Simulation summary

Calculations on Pd3Rh2Sc4 in P-3m1, #164 with r²SCAN yield an absorption of a small sphere in water (400 to 700 nm) of 20 μm²/μm³ and an absorption of a small sphere in water (700 to 1350 nm) of 5.8 μm²/μm³.
Calculations on Al3AgTa2 in P6_3/mmc, #194 with r²SCAN yield an absorption of a small sphere in water (400 to 700 nm) of 12 μm²/μm³ and an absorption of a small sphere in water (700 to 1350 nm) of 4.5 μm²/μm³.
With r²SCAN, we obtain for Cu2IrHf3 in P-3m1, #164 an absorption of a small sphere in water (400 to 700 nm) of 21 μm²/μm³ and an absorption of a small sphere in water (700 to 1350 nm) of 4.2 μm²/μm³.
With r²SCAN, we obtain for RuNbSi in Ima2, #46 an absorption of a small sphere in water (400 to 700 nm) of 9.4 μm²/μm³ and an absorption of a small sphere in water (700 to 1350 nm) of 3.8 μm²/μm³.
Calculations on CuZr6O in P-1, #2 with r²SCAN yield an absorption of a small sphere in water (400 to 700 nm) of 14 μm²/μm³ and an absorption of a small sphere in water (700 to 1350 nm) of 4.7 μm²/μm³.
With r2SCAN+rVV10, we obtain for ZrCuKTeS2 in Cmcm, #63 an absorption of a small sphere in water (400 to 700 nm) of 13 μm²/μm³ and an absorption of a small sphere in water (700 to 1350 nm) of 1.1 μm²/μm³.
With r²SCAN, we obtain for Rh3ZrHf2 in P-3m1, #164 an absorption of a small sphere in water (400 to 700 nm) of 20 μm²/μm³ and an absorption of a small sphere in water (700 to 1350 nm) of 5.5 μm²/μm³.
With r²SCAN, we obtain for Au8Pt2Mg in C2/m, #12 an absorption of a small sphere in water (400 to 700 nm) of 22 μm²/μm³ and an absorption of a small sphere in water (700 to 1350 nm) of 4.8 μm²/μm³.
Calculations on Au4Ta in I4/mmm, #139 with r²SCAN yield an absorption of a small sphere in water (400 to 700 nm) of 20 μm²/μm³ and an absorption of a small sphere in water (700 to 1350 nm) of 3.7 μm²/μm³.
Calculations on PtMg2Ca8 in C2/m, #12 with r²SCAN yield an absorption of a small sphere in water (400 to 700 nm) of 56 μm²/μm³ and an absorption of a small sphere in water (700 to 1350 nm) of 5.9 μm²/μm³.
Calculations on Ca2Ni4SbAs3 in P-4m2 with r²SCAN yield an absorption of a small sphere in water (400 to 700 nm) of 24 μm²/μm³ and an absorption of a small sphere in water (700 to 1350 nm) of 7.5 μm²/μm³.
With r²SCAN, we obtain for Ca2Ir3AlSi4 in P-4m2 an absorption of a small sphere in water (400 to 700 nm) of 25 μm²/μm³ and an absorption of a small sphere in water (700 to 1350 nm) of 4.8 μm²/μm³.
Calculations on Pd3ScCa2 in P4/mmm, #123 with r²SCAN yield an absorption of a small sphere in water (400 to 700 nm) of 38 μm²/μm³ and an absorption of a small sphere in water (700 to 1350 nm) of 4.3 μm²/μm³.
With r²SCAN, we obtain for ZnAgCaGe2 in I-4m2, #119 an absorption of a small sphere in water (400 to 700 nm) of 11 μm²/μm³ and an absorption of a small sphere in water (700 to 1350 nm) of 9.0 μm²/μm³.
With r²SCAN, we obtain for AgNi2Ti2 in P4/mbm, #127 an absorption of a small sphere in water (400 to 700 nm) of 12 μm²/μm³ and an absorption of a small sphere in water (700 to 1350 nm) of 5.2 μm²/μm³.
Calculations on SnBiSr2O6 in P2_1/c, #14 with r²SCAN yield an absorption of a small sphere in water (400 to 700 nm) of 6.8 μm²/μm³ and an absorption of a small sphere in water (700 to 1350 nm) of 2.0 μm²/μm³.
Calculations on BiY4SeS2 in P2/m, #10 with r²SCAN yield an absorption of a small sphere in water (400 to 700 nm) of 21 μm²/μm³ and an absorption of a small sphere in water (700 to 1350 nm) of 10 μm²/μm³.
With r2SCAN+rVV10, we obtain for TlCs2TeSe in P2_1/m, #11 an absorption of a small sphere in water (400 to 700 nm) of 8.4 μm²/μm³ and an absorption of a small sphere in water (700 to 1350 nm) of 12 μm²/μm³.
With r²SCAN, we obtain for Sc3Rh2Al in P4/mmm an absorption of a small sphere in water (400 to 700 nm) of 18 μm²/μm³ and an absorption of a small sphere in water (700 to 1350 nm) of 6.0 μm²/μm³.
With r²SCAN, we obtain for Zn10MgCa in Pmmm, #47 an absorption of a small sphere in water (400 to 700 nm) of 11 μm²/μm³ and an absorption of a small sphere in water (700 to 1350 nm) of 3.7 μm²/μm³.
Calculations on InYLi2 in Fm-3m, #225 with r²SCAN yield an absorption of a small sphere in water (400 to 700 nm) of 11 μm²/μm³ and an absorption of a small sphere in water (700 to 1350 nm) of 6.1 μm²/μm³.
With r²SCAN, we obtain for V3AlH3 in Pm-3n an absorption of a small sphere in water (400 to 700 nm) of 12 μm²/μm³ and an absorption of a small sphere in water (700 to 1350 nm) of 3.9 μm²/μm³.
With r²SCAN, we obtain for YPt2Ga2 in I4/mmm an absorption of a small sphere in water (400 to 700 nm) of 26 μm²/μm³ and an absorption of a small sphere in water (700 to 1350 nm) of 3.7 μm²/μm³.
With r²SCAN, we obtain for Bi2Pd3Se in C2/c, #15 an absorption of a small sphere in water (400 to 700 nm) of 14 μm²/μm³ and an absorption of a small sphere in water (700 to 1350 nm) of 3.4 μm²/μm³.